Calculations on TiRhAs [Pnma, orthorhombic] with derived from the RPA on formation and cohesion (on r²SCAN's orbitals) yield a heat of formation per weight by the RPA of 1.189 kJ/g. Experimentally, Ag2SiS3 (P21/c) has a density of 4.3988 g/cm³ (monoclinic, calculated from X-ray cell). With r²SCAN, we obtain for Ag2SiS3 [P21/c, monoclinic] a density of 4.38 g/cm³, an energy above competing phases of 3 meV/atom and a cohesive energy of 3.68 eV/atom. Calculations on thortveitite-type scandium pyrogermanate [C2/m, monoclinic] with r²SCAN yield a density of 4.20 g/cm³ and a cohesive energy of 6.01 eV/atom. Calculations on Sr2WO5 [Pnma, orthorhombic] with G₀W₀@r²SCAN (with r²SCAN's spin-orbit coupling added) yield a calculated least direct gap by G0W0 with spin-orbit coupling of 4.08 eV and a calculated excess of the least direct gap over the band gap by G0W0 with spin-orbit coupling of 0.07 eV. Calculations on aluminum tetraoxycarbide [Cmc21, orthorhombic] with G₀W₀@r²SCAN yield a calculated excess of the least direct gap over the band gap by G0W0, before the exciton of 0.14 eV. Calculations on Mn2Ti3Sn(PO4)6(10-14) surface [R3, rhombohedral] with r²SCAN yield a surface energy of 0.98 J/m2. With r²SCAN+DMFT at 600 K with a fixed double counting, paramagnetic, we obtain for L12 Fe3Ni [Pm-3m] (double counting: fixed, bands: r2scan, kelvin: 600) a paramagnet's gap by DMFT of 0.0 eV. With r²SCAN, we obtain for Sc6MgNi2(011) surface [Immm, orthorhombic] (spin-unpolarized) a work function of 3.30 eV.